Calculated properties

Within PBEsol, a (10-10) film of Sn$_4$AuCo (approx. thickness: 8 Å, orientation: {211} (parent cubic basis), substitution: Bi for outermost Sn) (remark: doubtful: a label or description may not fit the structure that was computed) is found to have an electronic density of states near the Fermi level (within about 0.2 eV) of 0.529 states/eV per atom. Within r2SCAN+SOC, the (110) surface of NbRu5Al4 (P4/mmm) (8.6 Å film) is found to have an electronic density of states near the Fermi level (within about 0.2 eV) of 0.742 states/eV per atom. The (110) surface of IrAu8 (I4/mmm) (18.2 Å film) was studied in r2SCAN+SOC, where its electronic density of states near the Fermi level (within about 0.2 eV) equals 0.552 states/eV per atom. the (100) NiRu$_3$Y$_4$ surface (I4/mmm, no. 139) (film thickness 7.1 Å) was studied in PBEsol (remark: doubtful), where its electronic density of states near the Fermi level (within about 0.2 eV) equals 1.053 states/eV per atom. Within PBEsol, the (110) surface of ErPd2Sn (Fm-3m) (9.4 Å film) is found to have an electronic density of states near the Fermi level (within about 0.2 eV) of 2.256 states/eV per atom, a DOS spin polarization near E$_F$ of -78.01 % and a maximum local spin moment of 2.570 Bohr magnetons. Al$_2$Co$_2$Ti (R3m, no. 160) was studied in r2SCAN, where its electronic density of states near the Fermi level (within about 0.2 eV) equals 0.876 states/eV per atom, its DOS spin polarization near E$_F$ equals -32.59 % and its maximum local spin moment equals 1.077 Bohr magnetons. Within rev-vdW-DF2, Ag$_3$Pt$_2$Sc$_3$ (P$\bar{6}$2m, no. 189) is found to have an electronic density of states near the Fermi level (within about 0.2 eV) of 0.710 states/eV per atom. Within PBEsol, a (11-20) film of NiCo$_2$Si$_3$ (approx. thickness: 8 Å, orientation: {110} (parent cubic basis), substitution: Ir for outermost Co) is found to have an electronic density of states near the Fermi level (within about 0.2 eV) of 0.515 states/eV per atom. the (001) AgTeF$_6$ surface (Fm$\bar{3}$m, no. 225) (film thickness 8.6 Å) was studied in r2SCAN, where its electronic density of states near the Fermi level (within about 0.2 eV) equals 0.296 states/eV per atom. A (110) film of ordered Sr$_{0.5}$Ca$_{0.5}$Ag (t ≈ 11 Å, outermost Ca atoms replaced with Y) was studied in r2SCAN (remark: doubtful), where its electronic density of states near the Fermi level (within about 0.2 eV) equals 0.787 states/eV per atom. Al$_2$GaNiPd$_2$Hf$_3$ (Amm2, no. 38) was studied in mBEEF, where its electronic density of states near the Fermi level (within about 0.2 eV) equals 0.320 states/eV per atom. A (110) film of Ca4Al2N (about 8 Å thick (on the ordered crystal's own axes), with Ba for the outermost Ca) was studied in PBEsol, where its electronic density of states near the Fermi level (within about 0.2 eV) equals 0.506 states/eV per atom.